{"compound": "Ta2Pt4Ni3", "system": "(001)-oriented slab, about 8 Å thick (on the ordered crystal's own axes)", "method": "PBEsol+SOC", "electronic density of states near the Fermi level (within about 0.2 eV) [states/eV per atom]": 0.940}
{"compound": "Zr2TiN2", "space_group": "No. 12", "method": "DFT-PBEsol", "electronic density of states near the Fermi level (within about 0.2 eV) [states/eV per atom]": 0.441, "shear modulus (VRH average) [GPa]": 118.4, "Young's modulus E in the Hill approximation [GPa]": 297.8, "polycrystalline Poisson's ratio ν (Hill average)": 0.258, "aggregate compressional wave velocity VP [km s⁻¹]": 7.476, "S-wave velocity of the polycrystalline material [km s⁻¹]": 4.270}
{"compound": "Au4Cu", "space_group": "I4/m", "system": "(100) surface, 9.6 Å film", "method": "vdW-DF-cx", "electronic density of states near the Fermi level (within about 0.2 eV) [states/eV per atom]": 0.283}
{"compound": "Ca2La3Ir2(1 1 0) surface", "space_group": "No. 12", "system": "7.5 Å film", "method": "vdW-DF2", "electronic density of states near the Fermi level (within about 0.2 eV) [states/eV per atom]": 0.993}
{"compound": "LaIr2GeP(1 0 0) surface", "space_group": "No. 129", "system": "8.3 Å film", "method": "MS0", "electronic density of states near the Fermi level (within about 0.2 eV) [states/eV per atom]": 0.550}
{"compound": "YIrGe(1 1 0) surface", "space_group": "No. 62", "system": "7.2 Å film", "method": "DFT-PBEsol", "electronic density of states near the Fermi level (within about 0.2 eV) [states/eV per atom]": 0.764}
{"compound": "V4CrIr5", "space_group": "No. 123", "method": "DFT-r2SCAN", "electronic density of states near the Fermi level (within about 0.2 eV) [states/eV per atom]": 1.001}
{"compound": "PtAu4", "space_group": "No. 87", "method": "OFR2", "electronic density of states near the Fermi level (within about 0.2 eV) [states/eV per atom]": 0.329}
{"compound": "LaNiCu2", "space_group": "No. 2", "method": "DFT-PBEsol", "electronic density of states near the Fermi level (within about 0.2 eV) [states/eV per atom]": 0.569, "shear modulus (VRH average) [GPa]": 29.45, "Young's modulus E in the Hill approximation [GPa]": 80.32, "polycrystalline Poisson's ratio ν (Hill average)": 0.364, "aggregate compressional wave velocity VP [km s⁻¹]": 4.106, "S-wave velocity of the polycrystalline material [km s⁻¹]": 1.901}
{"compound": "TiTa2W8", "system": "(001)-oriented slab, about 14 Å thick (on the ordered crystal's own axes)", "method": "DFT-PBEsol", "electronic density of states near the Fermi level (within about 0.2 eV) [states/eV per atom]": 0.774}
{"compound": "Ba2CuZn(10-10) surface", "space_group": "No. 194", "system": "11.5 Å film", "method": "DFT-PBEsol", "remark": "doubtful", "electronic density of states near the Fermi level (within about 0.2 eV) [states/eV per atom]": 0.881}
{"compound": "VMo(3 1 1) surface", "space_group": "No. 227", "system": "11.0 Å film", "method": "mBEEF", "electronic density of states near the Fermi level (within about 0.2 eV) [states/eV per atom]": 0.909}
{"compound": "MoGeO2(11-20) surface", "space_group": "No. 166", "system": "5.6 Å film", "method": "DFT-HSE06", "electronic density of states near the Fermi level (within about 0.2 eV) [states/eV per atom]": 0.217}
{"compound": "TlCoCl3 (thallium cobalt trichloride)", "space_group": "No. 194", "system": "(10-10) surface plane, 11.7 Å film", "method": "DFT-PBEsol", "electronic density of states near the Fermi level (within about 0.2 eV) [states/eV per atom]": 0.790, "spin polarization ratio near the Fermi energy [%]": -92.70, "maximum local spin moment [μB]": 2.430}
{"compound": "La3PdZn", "space_group": "No. 12", "method": "DFT-PBEsol", "electronic density of states near the Fermi level (within about 0.2 eV) [states/eV per atom]": 0.960, "shear modulus (VRH average) [GPa]": 14.15, "Young's modulus E in the Hill approximation [GPa]": 39.06, "polycrystalline Poisson's ratio ν (Hill average)": 0.380, "aggregate compressional wave velocity VP [km s⁻¹]": 3.119, "S-wave velocity of the polycrystalline material [km s⁻¹]": 1.373}
{"compound": "NdFe2Si2", "space_group": "I4/mmm", "system": "(101) surface, 3.7 Å film", "method": "DFT-PBEsol", "electronic density of states near the Fermi level (within about 0.2 eV) [states/eV per atom]": 1.903, "maximum local spin moment [μB]": 3.013}